DFT results

[DFT (PBEsol)] polar o-Hf0.5Zr0.5O2 with 6.25% of the cations replaced by Ge, +2% biaxially strained (111) film, disorder represented by a single Hf15Zr15Ge2O64 SQS, concerted polarization flip along the tetragonal pathway (remark: the same calculation in r2SCAN+rVV10 missed its lab check; the tetragonal structure is distorted; real films switch at far lower fields): homogeneous-switching coercive field from the path's steepest slope, forward = 10.1 MV/cm, theoretical intrinsic coercivity from the steepest slope of the polarization-reversal path, backward = 6.0 MV/cm
[DFT (PBEsol)] polar Pca2₁ phase of ZrO2 with 12.5 cat.% Al and F on 6.25% of anion sites, unstressed, one Zr28Al4O60F4 SQS, uniform polarization inversion, polar → tetragonal → reversed polar (remark: the same calculation in r2SCAN+rVV10 missed its lab check; the polar phase is strongly distorted; a more distorted form of the stress-free polar phase is lower; real films switch at far lower fields): homogeneous-switching coercive field from the path's steepest slope, forward = 21.0 MV/cm, theoretical intrinsic coercivity from the steepest slope of the polarization-reversal path, backward = 6.9 MV/cm
[DFT (PBEsol)] wurtzite Al0.83Sc0.17N doped with 4.17% La on the cation sites, zero stress, single Al38Sc8La2N48 SQS, homogeneous polarization switching via the nonpolar h-BN-like phase (remark: the same calculation in r2SCAN+rVV10 missed its lab check; real films switch at far lower fields): homogeneous-switching coercive field from the path's steepest slope, forward = 19.7 MV/cm, theoretical intrinsic coercivity from the steepest slope of the polarization-reversal path, backward = 19.8 MV/cm
[DFT (PBEsol)] wurtzite GaN doped with 20.8% B on the cation sites, zero stress, single Ga38B10N48 SQS, homogeneous polarization switching via the nonpolar h-BN-like phase (remark: the same calculation in r2SCAN+rVV10 missed its lab check; real films switch at far lower fields): homogeneous-switching coercive field from the path's steepest slope, forward = 38.6 MV/cm, theoretical intrinsic coercivity from the steepest slope of the polarization-reversal path, backward = 37.2 MV/cm
[DFT (PBEsol)] wurtzite Al0.83Sc0.17N with La on 12.5% of the cation sites, stress-free, one quasi-random Al34Sc8La6N48 cell, uniform polarization reversal through the layered hexagonal structure (remark: the same calculation in r2SCAN+rVV10 missed its lab check; real films switch at far lower fields): homogeneous-switching coercive field from the path's steepest slope, forward = 20.4 MV/cm, theoretical intrinsic coercivity from the steepest slope of the polarization-reversal path, backward = 25.3 MV/cm
[r2SCAN meta-GGA] Hf0.5Zr0.5O2 (polar orthorhombic Pca2₁) doped with Yb on 12.5% of the cation sublattice and charge-balanced by vacancies on 3.12% of O sites, stress-free, one Hf14Zr14Yb4O62 SQS, homogeneous ferroelectric reversal, oxygen shifting across the cation planes via the Pbcm phase (remark: the same calculation in r2SCAN+rVV10 missed its lab check; real films switch at far lower fields): homogeneous-switching coercive field from the path's steepest slope, forward = 24.0 MV/cm, theoretical intrinsic coercivity from the steepest slope of the polarization-reversal path, backward = 29.8 MV/cm
[r2SCAN+rVV10] Hf0.5Zr0.5O2:(In,Ta) in the polar Pca2₁ phase, on 12.5% and 12.5% of cation sites respectively, σ = 0, one Hf12Zr12In4Ta4O64 SQS supercell, coherent polarization reversal with polar/spacer layer exchange (remark: this method missed its lab check; real films switch at far lower fields): homogeneous-switching coercive field from the path's steepest slope, forward = 11.0 MV/cm, theoretical intrinsic coercivity from the steepest slope of the polarization-reversal path, backward = 11.6 MV/cm
[DFT-LDA] polar orthorhombic (Pca21) ZrO2 with Ge on 6.25% of the cation sites, stress-free, one quasi-random Zr30Ge2O64 cell, uniform polarization reversal with oxygen crossing the cation planes, through Pbcm (remark: the same calculation in r2SCAN+rVV10 missed its lab check; real films switch at far lower fields): homogeneous-switching coercive field from the path's steepest slope, forward = 16.4 MV/cm, theoretical intrinsic coercivity from the steepest slope of the polarization-reversal path, backward = 16.5 MV/cm
[DFT-LDA] wurtzite AlN with La on 16.7% of the cation sites, (0001) film at +2% biaxial strain, one quasi-random Al40La8N48 cell, uniform polarization reversal through the layered hexagonal structure (remark: the same calculation in r2SCAN+rVV10 missed its lab check; real films switch at far lower fields): homogeneous-switching coercive field from the path's steepest slope, forward = 28.3 MV/cm, theoretical intrinsic coercivity from the steepest slope of the polarization-reversal path, backward = 26.2 MV/cm
[r2SCAN+rVV10] polar orthorhombic (Pca21) Hf0.75Zr0.25O2, stress-free, one quasi-random Hf24Zr8O64 cell, uniform polarization reversal with oxygen crossing the cation planes, through Pbcm (remark: this method missed its lab check; real films switch at far lower fields): homogeneous-switching coercive field from the path's steepest slope, forward = 16.5 MV/cm, theoretical intrinsic coercivity from the steepest slope of the polarization-reversal path, backward = 16.5 MV/cm
[DFT-LDA] wurtzite ZnO doped with 66.7% Mg on the cation sites, (0001) film, +2% biaxial strain, Mg32Zn16O48 SQS cell, homogeneous polarization switching via the h-BN-like structure (remark: the same calculation in r2SCAN+rVV10 missed its lab check; real films switch at far lower fields): homogeneous-switching coercive field from the path's steepest slope, forward = 6.0 MV/cm, theoretical intrinsic coercivity from the steepest slope of the polarization-reversal path, backward = 6.1 MV/cm
[DFT (PBEsol)] Mg/Zr co-substituted wurtzite AlN with cation-site fractions of 4.17% Mg and 4.17% Zr, zero stress, single Al44Mg2Zr2N48 SQS, homogeneous polarization switching via the nonpolar h-BN-like phase (remark: the same calculation in r2SCAN+rVV10 missed its lab check; real films switch at far lower fields): homogeneous-switching coercive field from the path's steepest slope, forward = 22.7 MV/cm, theoretical intrinsic coercivity from the steepest slope of the polarization-reversal path, backward = 22.6 MV/cm
[DFT (PBEsol)] ZrO2 (polar orthorhombic Pca2₁) doped with Sc on 6.25% of the cation sublattice and charge-balanced by vacancies on 1.56% of O sites, Zr30Sc2O63 SQS (one configuration), (111) film strained biaxially by 0%, collective polarization reversal with role reversal of polar and spacer layers (remark: the same calculation in r2SCAN+rVV10 missed its lab check; real films switch at far lower fields): homogeneous-switching coercive field from the path's steepest slope, forward = 8.4 MV/cm, theoretical intrinsic coercivity from the steepest slope of the polarization-reversal path, backward = 7.1 MV/cm
[r2SCAN+rVV10] ZrO2:(Ga,Ta) in the polar Pca2₁ phase, on 6.25% and 6.25% of cation sites respectively, stress-free, one Zr28Ga2Ta2O64 SQS, homogeneous ferroelectric reversal, oxygen shifting across the cation planes via the Pbcm phase (remark: this method missed its lab check; real films switch at far lower fields): homogeneous-switching coercive field from the path's steepest slope, forward = 12.9 MV/cm, theoretical intrinsic coercivity from the steepest slope of the polarization-reversal path, backward = 12.3 MV/cm
[r2SCAN meta-GGA] Pca21-phase HfO2 in which Zr fills adjacent cation planes normal to b in turn, on 75% of the cation sites, Zr24Hf8O64 cell at zero stress, coherent polarization reversal along the Pbcm pathway, O ions moving across the cation planes (remark: the same calculation in r2SCAN+rVV10 missed its lab check; real films switch at far lower fields): homogeneous-switching coercive field from the path's steepest slope, forward = 15.6 MV/cm, theoretical intrinsic coercivity from the steepest slope of the polarization-reversal path, backward = 15.6 MV/cm
[r2SCAN meta-GGA] wurtzite GaN doped with 25% Lu on the cation sites, zero stress, single Ga36Lu12N48 SQS, homogeneous polarization switching via the nonpolar h-BN-like phase (remark: the same calculation in r2SCAN+rVV10 missed its lab check; real films switch at far lower fields): homogeneous-switching coercive field from the path's steepest slope, forward = 27.9 MV/cm, theoretical intrinsic coercivity from the steepest slope of the polarization-reversal path, backward = 26.6 MV/cm